Computed values

r²SCAN predicts that tetragonal AgBSe₂ (I-42d, tetragonal) has an elastic constant (C11) of 123 GPa, an elastic constant (C12) of 64.9 GPa, an elastic constant (C13) of 66.5 GPa, an elastic constant (C33) of 85.1 GPa, an elastic constant (C44) of 0.0 GPa and an elastic constant (C66) of 33.7 GPa.